Calculated properties

formula  symmetry  case  theory  remark  ionisation energy [eV]
ordered Hf0.5Zr0.5SSe  Cm, monoclinic  2D sheet, thickness of 2 layers  sX-LDA  doubtful  6.4
YNiF5  C2/c, monoclinic  (1 0 0) facet, 8.1 Å slab  HSE06 hybrid DFT  not the ground state  9.2
Al2Ge2O7  C2/c, monoclinic  (0 0 1) facet, 4.6 Å slab  DFT (PBEsol)  -  6.6
Ti2SnPtSe8  C2/m, monoclinic  2D sheet, thickness of 2 layers  HSE06+D3  -  5.9
Sr2TeBr2  R-3m, rhombohedral  2D sheet, thickness of 2 layers  r2SCAN meta-GGA  -  6.1
ordered WSe1.5Te0.5  P2/m, monoclinic  2D sheet, layer count 1  rVV10  doubtful  5.3
SrAl2Te4  P4/nbm, tetragonal  (1 0 1) facet, 7.7 Å slab  DFT (PBEsol)  -  5.3
LaCrS3  Pnma, orthorhombic  (0 0 1) facet, 6.5 Å slab  r2SCAN meta-GGA  -  5.0
ordered InSe0.5S0.5  P63mc, hexagonal  2D sheet, layer count 1  r2SCAN+D3(BJ)  doubtful  6.5
KNa2P  Pmmn  (010) surface, 9.6 Å film  r2SCAN+D3(BJ)  -  2.6
Ca2CuFeO3S  P4/nmm  (100) surface, 9.4 Å film  HSE06 hybrid DFT  -  4.0
AlB5N6  C2, monoclinic  (1 0 0) facet, 4.0 Å slab  TASK  -  6.6
Ba2ZnNAs  P21/m, monoclinic  (0 1 0) facet, 4.1 Å slab  HISS  -  2.7
Sr2Ca2Bi2S  I4/mmm, tetragonal  (1 0 0) facet, 5.2 Å slab  r2SCAN meta-GGA  -  3.5
SbP  R3m, rhombohedral  2D sheet, thickness of 2 layers  TASK  doubtful  3.1
BaCaAsF  -  film, in (101) orientation,, ~8 Å thick, indexed on the ordered crystal's axes  DFT-LDA  -  3.6